Calculated properties

Formula & Symmetry & Case & observed & Method & Result \\
\hline
BaPbHfO$_4$ & Pnma & - & - & HSEsol & enthalpy of formation -2.73 eV per atom \\
LiCuZnTe$_2$ & P-4m2 & - & - & HSEsol & calculated smallest valence-to-conduction band separation at the same k-point 1.74 eV; density ρ 5.67 g cm⁻³ \\
BaTaSbO$_6$ & P-6c2 & - & - & r²SCAN & net magnetization 0.00 μB per atom \\
Cs$_2$NaLiF$_4$ & C2 & - & - & r²SCAN & atomic volume 19.8 Å³ per atom \\
K3VS4 & I-43m & - & - & HSE & calculated smallest valence-to-conduction band separation at the same k-point 2.48 eV \\
LiBa$_2$GaS$_4$ & P2$_1$/m & - & - & r²SCAN+rVV10 & atomic volume 24.7 Å³ per atom \\
BaB2O4 & R3c & - & density 3.849 g/cm³ (β) & HSE & calculated smallest valence-to-conduction band separation at the same k-point 6.60 eV; density ρ 3.77 g cm⁻³; energy above the lowest-energy combination of other phases -15 meV per atom \\
SrAl$_2$ThO$_6$ & I4/mmm & - & - & r²SCAN & energy above the lowest-energy combination of other phases 35 meV per atom \\
lithium zirconium nitride & P-3m1 & - & - & GGA-PBE & density ρ 4.32 g cm⁻³; energy above the lowest-energy combination of other phases -155 meV per atom; atomization energy per atom 5.13 eV per atom \\
ZrMnPd$_2$ & Fm-3m & - & - & r²SCAN & atomic volume 16.9 Å³ per atom \\
AuBrF & C2/m & - & - & rev-vdW-DF2 & atomic volume 22.4 Å³ per atom \\
U$_2$Si & Cmcm & treated as non-magnetic & - & r²SCAN & atomic volume 19.3 Å³ per atom \\